Calculated properties

Within r2SCAN+rVV10, the reaction O-H* + MoCl5 → O-MoCl4* + HCl at a full inhibitor layer of 2,2,6,6-tetramethyl-3,5-heptanedione (enol) (bound by Hthd + OH* → C11H19O2* + H2O; 1.4 per nm²) on a-SiO₂ with a surface OH coverage of 4.1 per nm² (1.45 nm² cell) (remark: not checked against measurements; one patch of a glass that a learned potential made; the reference layer relaxed to a lower form; the slab has a lower form) is found to have a transition-state energy (relative to the separated reactants) of 0.42 eV, an activation barrier (from the adsorbed state) of 1.08 eV, a shift of the transition-state energy by the inhibitor (inhibited less uninhibited surface, each at its best site) of 0.83 eV, a reaction energy (from the separated reactants to the adsorbed products) of 0.38 eV and a reaction energy (from the separated reactants to the separated products) of 0.49 eV.

Within optB88-vdW//r2SCAN+rVV10, the reaction Mo(CO)6 → Mo(CO)5* + CO at a full inhibitor layer of CF3COOH (bound by CF3COOH + NH2* → C2O2F3* + NH3; 3.4 per nm²), less one molecule per cell, on amorphous Si3N4 with 4.3 NH2 and 4.3 NH per nm² (1.16 nm² cell) (remark: not checked against measurements; its edge-sharing tetrahedra may be unusually reactive; one patch of a glass that a learned potential made; the slab has a lower form) is found to have a transition-state energy (relative to the separated reactants) of 0.56 eV, an activation barrier (from the adsorbed state) of 1.40 eV, a shift of the transition-state energy by the inhibitor (inhibited less uninhibited surface, each at its best site) of 0.13 eV, a reaction energy (from the separated reactants to the adsorbed products) of -0.09 eV and a reaction energy (from the separated reactants to the separated products) of 0.10 eV.